As measured, TbO2 (Fm-3m) has an ordered moment of 6.25 μB (for Tb).
Task: estimate the PBEsol+U result for fluorite TbO2 [Fm-3m] (4f electrons in the valence).
Answer: Tb spin moment 6.34 μB

When Tb (P63/mmc) is measured, the ordered moment is 9.5 μB (hcp, for Tb, neutron diffraction).
Q: What does BLYP give for hcp terbium [P6₃/mmc] (remark: 4f moments left out)?
A: The Tb spin moment is 0.00 μB.